Simulation summary

According to r²SCAN, hexagonal octalithium silicate(11-20) surface (P6₃cm, No. 185) (outermost layer O, subsurface 3 Li (out of Li₃O) and Li₂O₂) has an energy of filled surface states above the top of the valence band of 1.10 eV, an energy of the lowest unoccupied surface state below the CBM of 1.64 eV and a half the trace of the surface stress tensor (tensile positive) of 0.9 N/m.
According to r²SCAN+rVV10, the (211) surface of CsSH (I4/m) (ending in H over Cs2S2, H and H) has an energy of filled surface states above the top of the valence band of 0.16 eV and a half the trace of the surface stress tensor (tensile positive) of 0.2 N/m.
At the r²SCAN level, the (0001) surface of dolomite CaMg(CO3)2 (R-3) (ending in half a plane of Mg over CO3) shows an energy of filled surface states above the top of the valence band of 0.49 eV, an energy of the lowest unoccupied surface state below the CBM of 0.29 eV and a half the trace of the surface stress tensor (tensile positive) of 0.2 N/m.
At the r²SCAN level, monoclinic LiBa₂ReN₄(001) surface (P2₁/m, No. 11) (outermost layer Ba, subsurface LiN) shows an energy of filled surface states above the top of the valence band of 0.14 eV and a half the trace of the surface stress tensor (tensile positive) of -0.4 N/m.